Calculated properties

α-cristobalite SiO₂(101) surface with 4.9 single silanol groups per nm², band of the antisymmetric C-H stretch of CH2 bonded to C and Mo (one mode per cell) at the reacting site after the step O-MoCl4* + BEt3 → O-MoEtCl3* + BEt2Cl (earlier: MoCl5 binds at O-H and loses Cl as HCl), cell covering 1.6 square nanometres by rev-vdW-DF2 (remark: such values missed their lab check in r2SCAN+rVV10; the product may have lower forms) → harm. freq. 3070 1/cm